DFT results

compound & space group & method & result \\
\hline
YbPdIn$_2$ & Cmcm & DFT-r2SCAN & ε$_1$ at 633 nm -3.1; Im(ε) at 633 nm 15 \\
Rb$_2$SrUTe$_4$ & P2/m & r2SCAN+rVV10 shifted to the HSE06 gap & calculated optical absorption onset relative to E$_g$ 0.54 eV; direct absorption edge (α = 10 μm⁻¹) 2.70 eV; direct contribution to the absorption coefficient at 589 nm 1.1 per μm; ideal solar cell efficiency for a 0.5 μm thick absorber with direct absorption only 12.9 % \\
Nb$_2$SiSe$_4$ & P2$_1$/c & r2SCAN+rVV10 & calculated smallest direct gap 0.38 eV \\
Cs$_2$TlLuF$_6$ & Fm$\bar{3}$m & r2SCAN shifted to the HSE06 gap with spin–orbit coupling & direct absorption edge (α = 10 μm⁻¹) 5.79 eV; direct contribution to the absorption coefficient at 589 nm 0.00 per μm; ideal solar cell efficiency for a 0.5 μm thick absorber with direct absorption only 0.0 % \\
In$_2$Ti$_3$S$_8$ & C2/m & DFT-r2SCAN & E$_f$ -1.21 eV/atom \\
lead(II) sulfide & Pnma & r2SCAN with spin–orbit coupling & valence-band spin splitting 0.00 meV; coefficient α of the SOC-induced valence-band spin splitting 0.00 eV Å; conduction-band spin splitting 0.00 meV; conduction band spin splitting parameter α$_c$ 0.00 eV Å \\
MgB$_{12}$C$_2$ & C2/c & DFT-HSE06 & calculated bandgap 3.28 eV \\
V$_4$Cr$_5$Al & P4/mmm & DFT-r2SCAN & shortest V–Cr bond length 2.54 Å; shortest Cr–Al bond length 2.64 Å \\
Th2H2TeS2 & R-3m & r2SCAN+rVV10 shifted to the HSE06 gap & refractive index at 589 nm (E ⊥ c) 2.96; n$_c$(589 nm) 2.93 \\
C6H7ClN2O3 & P21/c & r2SCAN+rVV10 & valence-band separation E$_{v1}$ − E$_{v2}$ 0.00 eV \\
Zr2Mo3Cr & R-3m & DFT-r2SCAN & shear modulus 58.8 GPa; modulus of elasticity 158 GPa; Poisson's ratio (μ) 0.35; calculated density 8.16 g/cc; incompressibility K 170 GPa; elastic anisotropy index Aᵁ 0.19 \\
orthorhombic PdSn & - & DFT-r2SCAN & shear modulus 39.9 GPa; Poisson's ratio (μ) 0.34; calculated density 9.60 g/cc; incompressibility K 106 GPa; elastic anisotropy index Aᵁ 2.3; Pugh's ratio B/G 2.71 \\